First-principles data

[r2SCAN meta-GGA] ZrCoH3 (space group Cmcm): average partial charge on zirconium by Bader partitioning = 1.83 e, average partial charge on cobalt by Bader partitioning = -0.21 e, average partial charge on hydrogen by Bader partitioning = -0.54 e
[r2SCAN+rVV10] Ca2In3PaTe6 (space group C2/m): principal component of the electric field gradient at the calcium site = -0.24 ×10²¹ V/m², ηQ(Ca) = 0.33, size of the Ca NMR quadrupolar coupling CQ = 0.241 MHz, Ca NQR frequency ν_NQR (highest line) = 0.051 MHz